Calculated properties

Calculations on TiHfSSe3 (P3m1, no. 156) (under 1.5 GPa pressure) with r²SCAN+rVV10 yield a lowest optical phonon at the zone centre (negative if imaginary) of 31.13 cm⁻¹.

Calculations on Sn2TiS2Se4 (P-3m1, no. 164) (biaxially strained by +3% in the (0001) plane) with rVV10 yield a lowest optical phonon at the zone centre (negative if imaginary) of -141.4 cm⁻¹.

Calculations on ZnInGaSe4 (I-4, no. 82) with r²SCAN+D4 yield a lowest optical phonon at the zone centre (negative if imaginary) of 70.73 cm⁻¹, a mean electronic relative permittivity of 6.862 and a long-wavelength refractive index (mean over directions) of 2.620.

Calculations on CeSeH (P6_3/mmc, no. 194) with GGA-PBEsol yield a lowest optical phonon at the zone centre (negative if imaginary) of 98.72 cm⁻¹.

With r²SCAN, we obtain for Al2TaAsO8 (Cmmm) a lowest optical phonon at the zone centre (negative if imaginary) of -54.29 cm⁻¹, a mean electronic relative permittivity of 4.126 and a long-wavelength refractive index (mean over directions) of 2.031.

With GGA-PBEsol, we obtain for Pd2AgSn (P4/mmm, no. 123) a lowest optical phonon at the zone centre (negative if imaginary) of 103.5 cm⁻¹.

With r²SCAN, we obtain for MgZn3Te4 (Pmm2) a lowest optical phonon at the zone centre (negative if imaginary) of 47.50 cm⁻¹, a mean lattice thermal conductivity at 300 K of 12.77 W/(m K) and a mean lattice thermal conductivity at 300 K with a single isotope of each element of 13.18 W/(m K).

Calculations on IrRhZnAl (F-43m, no. 216) (biaxially strained by -0.8% in the (110) plane) with HSE yield a lowest optical phonon at the zone centre (negative if imaginary) of 187.6 cm⁻¹.

Calculations on MgBeSn2P2As2 (P1) (+2% biaxial strain in the (001) plane) with HSE yield a lowest optical phonon at the zone centre (negative if imaginary) of 85.75 cm⁻¹.

Calculations on ScOBr (Imma, no. 74) with BEEF-vdW yield a lowest optical phonon at the zone centre (negative if imaginary) of 39.36 cm⁻¹.

Calculations on Lu3C2 (P-3m1, no. 164) with PET-MAD-S 1.6 (machine-learned potential) yield a lowest optical phonon at the zone centre (negative if imaginary) of 74.95 cm⁻¹.

Calculations on Zn5S2Se2Te (R3m) with GGA-PBEsol yield a lowest optical phonon at the zone centre (negative if imaginary) of 34.22 cm⁻¹, a mean lattice thermal conductivity at 300 K of 8.738 W/(m K), a lattice thermal conductivity across the c axis at 300 K of 9.972 W/(m K) and a mean lattice thermal conductivity at 300 K with a single isotope of each element of 9.077 W/(m K).

Calculations on ScAl3C3 (P6_3/mmc, no. 194) with r²SCAN yield a lowest optical phonon at the zone centre (negative if imaginary) of 59.27 cm⁻¹.

With GGA-PBEsol, we obtain for TaPd (P4/mmm, no. 123) a lowest optical phonon at the zone centre (negative if imaginary) of 130.2 cm⁻¹, a resistivity from phonons at 300 K (in the basal plane) of 13.83 μΩ cm, a resistivity from phonons at 300 K (along c) of 12.00 μΩ cm, an electron-phonon coupling constant λ of 0.479 and an electrons' mean free path at 300 K of 6.065 nm.

With HSE, we obtain for Hf5Pt3 (P-4m2, no. 115) a lowest optical phonon at the zone centre (negative if imaginary) of 57.48 cm⁻¹.

Calculations on Si2C3 (I-4m2, no. 119) (under 5 GPa pressure) with GGA-PBEsol yield a lowest optical phonon at the zone centre (negative if imaginary) of 228.2 cm⁻¹, a mean lattice thermal conductivity at 300 K of 98.69 W/(m K), a lattice thermal conductivity across the c axis at 300 K of 106.2 W/(m K) and a mean lattice thermal conductivity at 300 K with a single isotope of each element of 105.4 W/(m K).